Compound  Case  Theory  Remark  Result
interstitial N₂ molecule in amorphous In-Ga-Zn oxide (In:Ga:Zn = 2:3:1)  charge 0, as an N2 molecule, with N bonded to no metal, and N bonded to no metal  DFT-r2SCAN  a learned potential made the glass  N–N bond length 1.093 Å; maximum harmonic wavenumber ν̃_max of the defect atoms, host held fixed 2414 cm^-1; average net Bader charge on that N -0.01 e
rutile TiO2  (101) film strained 50% of the way to the lattice of WO2, space group P1, the ideal rutile cell's axes, single domain at 0 K and fixed strain  DFT (LDA)  the same calculation in r2SCAN+rVV10 missed its lab check; undoped rutile TiO2 comes out much too soft  smallest principal component of the static permittivity tensor 140; intermediate principal value of the static permittivity tensor 232; largest principal zero-frequency dielectric constant 600